crystal; symmetry; functional; static dielectric constant; measured
Cd3Te3O8Cl2; P21212; r2SCAN+D4; 18.4; -
As1 Au1 Na2; Cmcm; r2SCAN+rVV10; 20.9; -
F6 Rb2 Ti1; P-3m1; r2SCAN; 7.0; -
Au1 F4 Na1; P4/mcc; r2SCAN; 5.4; -
Al1 F6 Na3; R3; r2SCAN; 5.7; Al1 F6 Na3 (cryolite, P21/c): static permittivity 8.1
Hg1 Pt4 S5; P2/c; r2SCAN+rVV10; 15.5; -
Bi1 I1 O1; Pnma; r2SCAN+rVV10; 26.8; -
O2 Te1; Pnma; r2SCAN; 87.2; O2 Te1 (P41212): static permittivity 23.4 (single crystal, 298 K)
Mg2TiO4; P4122; r2SCAN; 14.9; Mg2TiO4 (spinel, Fd-3m): static permittivity 14.51 (ceramic, at microwave frequency)
ordered K0.5Na0.5Cl; Imma; r2SCAN; 10.6; -
Hf1 I1 N1; Cmcm; r2SCAN+D4; 13.4; -
O10 P4; R3c; r2SCAN; 2.6; -
NaLiZn2P2; P63mc; r2SCAN+rVV10; 12.8; -
NaGa5Ti2O12; Pbam; r2SCAN; 31.7; -
Li1 Sc1 Te2; P-3m1; r2SCAN+rVV10; 20.1; -
Au1 Cs1 Se3; C2/c; r2SCAN+rVV10; 9.2; -
KLiBeH4; P63; r2SCAN; 5.4; -
Cs2CaCl4; I4/mmm; r2SCAN+rVV10; 7.0; -
F6 K1 Na1 Si1; F-43m; r2SCAN+rVV10; 4.0; -
defect chalcopyrite ZnGa2Se4; I-4; r2SCAN+rVV10; 9.8; -
Cs2 S1; P-3m1; r2SCAN+rVV10; 7.6; -
β-B2O3; Cmc21; r2SCAN; 6.2; B2O3 (amorphous): static permittivity 3.2 (trace sodium oxide impurity)
Ga1 O3 Sb1; Pc; r2SCAN; 18.6; -
B1 Br1 H4 Li2; Pna21; r2SCAN; 5.7; -